Simulation summary

CuGaF6 (R-3, No. 148) was studied in r2SCAN and HSE06, where its highest polar longitudinal frequency equals 650 cm-1.